Computed values

Formula	Space group	Case	Method	Remark	Result
CdNiCl₄	-	ultrathin sheet	GGA-PBEsol	-	lattice constant a 3.584 Å; lattice constant b 6.365 Å; mean distance to the nearest neighbour 2.421 Å; height between the outermost atoms 2.796 Å
Cs₃YBr₆	Fm3̄m	at 3 GPa	LDA	doubtful	hole mass (harmonic mean over directions) 2.342 m_e